crystal  system  method  remark  log10(k/s⁻¹) from the adsorbed state at 250 °C
amorphous SiO₂ with 4.1 OH/nm²  reaction O-[C5H15N2Si]* + HfCl4 → O-HfCl3* + [C5H15N2Si]Cl at a full inhibitor layer of tris(dimethylamino)(methyl)silane (bound by SiMe(NMe2)3 + H* → SiC5H15N2* + C2H7N; 1.4 per nm²), surface cell area 1.45 nm², p = 10 Pa  transition-state theory on rev-vdW-DF2//r²SCAN+rVV10  not checked against measurements; an unconfirmed saddle; one patch of a glass that a learned potential made; other bonds change too; the slab has a lower form; with estimated vibrations  -1.7